With rev-vdW-DF2, we obtain for adsorbed Ta(CH3)3Cl2 reacting with adsorbed Si to give adsorbed Ta(CH3)3Cl plus adsorbed SiCl on the Si-terminated (10-12) surface of TaSi2 precovered with 11.8 Si per nm² (slab cell with a surface area of 1.53 nm²) (remark: the saddle has no imaginary mode on a rigid slab; the barrier may be too low, as DFT didn't follow the whole path; DFT didn't follow the whole path) a Ta–Cl distance in the transition state, breaking bond of 2.90 Å, a forming Cl-Si bond distance at the TS of 2.26 Å, a Bader charge on the adsorbate in the transition state (net) of -0.02 e and a ΔE_ZPE‡ for the forward reaction of -0.02 eV.